formula; space group; system; method; remark; result
solid Nb(C5H15N2Si)2(NHtBu)(NtBu) (C5H15N2Si has SMILES CN(C)[N-][Si](C)(C)C); -; molecular crystal, space group P21/c, 4 formula units per primitive cell, an ordered model of a disordered crystal; rev-vdW-DF2; -; "calculated density 1.204 g/cm³; lattice parameter along the unique axis 29.860 Å"
InN; P63mc; I1 stacking fault on (0001), with 10×10²⁰ free holes per cm³; HSE06 on r2SCAN geometries; "not checked against measurements; the cell has little or no gap"; fault energy per unit area 49.4 mJ/m²
an isolated pair of neutral Tc and Sn atoms; -; lowest electronic state found, positive if the Sn end is positive; scalar-relativistic r2SCAN; -; "electric dipole moment at an internuclear distance of 0.8 Å -1.11 D; electric dipole moment at an internuclear distance of 0.9 Å -1.49 D; electric dipole moment at an internuclear distance of 1 Å -1.59 D; electric dipole moment at an internuclear distance of 1.1 Å -1.10 D; electric dipole moment at an internuclear distance of 1.2 Å -0.67 D; electric dipole moment at an internuclear distance of 1.3 Å -0.68 D"
silicon (Si); Fd-3m, no. 227; In_Si at the (111) intrinsic stacking fault, charge state -1; HSE06 on r2SCAN geometries (VASP); not checked against measurements; segregation energy at the site closest to the fault plane (negative = bound) -0.106 eV